First-principles data

Ga4 P3 Sb1 [I-42m], (100) surface plane, 5.6 Å film by optPBE-vdW (remark: doubtful: it includes the strain energy of another functional's geometry) -> surface energy 0.95 J/m2
Ta-Nb-V-W compound TaNbVW [F-43m], (110) surface plane, 4.5 Å film by HISS+SOC (remark: doubtful: it includes the strain energy of another functional's geometry) -> surface energy 2.96 J/m2
Pd3Au8 [C2/m], (001) surface, 9.9 Å film by EAM (force field) -> surface energy 1.39 J/m2
orthorhombic NiGe [Pnma], (110) surface plane, 8.7 Å film by DFT-PBEsol -> surface energy 1.81 J/m2
yttrium palladium zinc silicide (Y3PdZn3Si2) [P-62m], (10-10) surface plane, 11.7 Å film by DFT-r2SCAN -> surface energy 1.48 J/m2
Sc3Rh [Pnma], (010) surface, 8.4 Å film by optPBE-vdW (remark: doubtful: it includes the strain energy of another functional's geometry) -> surface energy 1.34 J/m2
Ag-Al compound Ag4Al3 [Immm], (100) surface plane, 7.6 Å film by WC (remark: doubtful: it includes the strain energy of another functional's geometry) -> surface energy 1.11 J/m2
Zr-Pd-Ag compound ZrPdAg [P63/mmc], (11-20) surface plane, 7.1 Å film by DFT-HSE06 (remark: doubtful: it includes the strain energy of another functional's geometry) -> surface energy 1.43 J/m2
Cs1 H1 O1 [Pnma], (100) surface plane, 11.0 Å film by r²SCAN+rVV10 -> surface energy 0.35 J/m2
Ag2In2Sn [P4/mbm], (100) surface, 12.3 Å film by DFT-HSE06 (remark: doubtful: it includes the strain energy of another functional's geometry) -> surface energy 0.38 J/m2
lithium barium copper phosphide (LiBa2CuP2) [P-6m2], (11-20) surface plane, 8.6 Å film by DFT-r2SCAN -> surface energy 0.71 J/m2
Pd2Ge [I4/mmm], (100) surface, 13.9 Å film by DFT-HSE06 (remark: doubtful: it includes the strain energy of another functional's geometry) -> surface energy 1.05 J/m2